## Ru₃Cu [#25]
DFT (r2SCAN) results
ρ_calc: 11.54 g/cm3
mean distance to the closest neighbouring atom: 2.586 angstrom
cell length a: 2.703 angstrom
cell length b: 4.222 angstrom
c-axis length: 4.625 angstrom
average distance from the Cu site to its 12 nearest neighbors: 2.647 angstrom

## LaSi₂TaO₈ [#82]
DFT-PBE results
ρ_calc: 6.407 g/cm3
mean distance to the closest neighbouring atom: 1.758 angstrom
cell length a: 4.833 angstrom
c-axis length: 11.19 angstrom
average distance from the La site to its 8 nearest neighbors: 2.453 angstrom